Calculated properties

At the rev-vdW-DF2//r2SCAN+rVV10 level, the reaction O-W(NtBu)2(NMe2)* + NH2 → O-W(NtBu)2(NMeCH2)* + NH3 (hydrogen abstraction by a radical; following O-H* + W(NtBu)2(NMe2)2 → O-W(NtBu)2(NMe2)* + HNMe2; the grafted W is bonded to one O of the surface) on (101)-oriented alpha-cristobalite SiO2 with a silanol number of 4.9 OH/nm2 (all single silanols) (computational cell spanning 1.63 nm^2) (remark: not checked against measurements; no other adsorption site was searched) shows a reactant adsorption energy (negative if bound) of -0.17 eV.

At the r2SCAN+rVV10 level, the reaction GaCl(g) + H* → GaHCl* (insertion in a surface bond) at a surface N atom on AlN (000-1) surface, H-covered (3/4-monolayer H on the top-layer atoms, 1.00 nm² in-plane cell) (remark: not checked against measurements) shows a reactant adsorption energy (negative if bound) of -1.49 eV and a reaction energy relative to the separated reactants of -0.99 eV.

According to r2SCAN+rVV10, the reaction SiMe3(NHSiMe3) → SiMe3* + NHSiMe3* (dissociative adsorption) on bare silicon (100) surface with p(2×2) buckled dimers (computational cell spanning 1.18 nm^2) (remark: not checked against measurements) has a reactant adsorption energy (negative if bound) of -1.09 eV and a reaction energy relative to the separated reactants of -2.58 eV.

At the ωB97M-V//r2SCAN+rVV10 level, the reaction Fe(CO)5 → Fe(CO)4* + CO (neutral ligand's displacement) on β-Si3N4 (0001) surface with NH2 and NH densities of 6.0 and 6.0 nm⁻², respectively (1.50 nm² simulation cell) (remark: not checked against measurements) shows an adsorption energy before reaction (negative if bound) of -0.46 eV, a reaction energy after desorption of the gaseous product, relative to the separated reactants of 0.40 eV, a reaction energy from separated reactants to separated products, best site found of 0.18 eV, a ΔE_rxn from the separated reactants to the adsorbed products, prior to desorption of 0.35 eV and an energy required to desorb the gaseous product of 0.05 eV.